Computed values

GaAlAsSb (space group R3m), (11-20) facet, 12.6 Å film by PBEsol+D3(BJ) → IP 4.84 eV
Zn4Si3GeN8 (space group P1) by PET-MAD-S 1.6 (machine-learned potential) → average volume per atom 11.1 Å^3/atom
ZrNiSi2 (space group Pmn21) by LDA (remark: doubtful: it includes the strain energy of another functional's geometry) → formation energy from the elements -0.73 eV per atom
NaAgH2F4 (space group C2/m), (010) surface, 8.8 Å film by HSEsol → calculated lowest direct bandgap 4.678 eV